Computed values

| Compound | Space group | Case | Functional | Result |
|---|---|---|---|---|
| Ni2CuAg | F-43m, no. 216 | using the Ni2CuSn cell parameters | LDA | net magnetic moment 0.09 μB per atom |
| AgInSe2 | I4/mcm | - | PBEsol | density of states within about 0.2 eV of the Fermi level 0.029 states/eV per atom |
| SrFeCO2 | P4/mmm, no. 123 | - | vdW-DF-C09 | density of states within about 0.2 eV of the Fermi level 0.369 states/eV per atom; spin polarisation near the Fermi level -4.33 %; largest spin moment on one atom 1.898 μB |
| ordered W0.75Mo0.25O3 | Pmm2, no. 25 | -0.8% equibiaxial strain in (001) | PBE | energy relative to the unstrained cell 2.430 meV/atom; mean in-plane stress, positive in tension -3.191 GPa |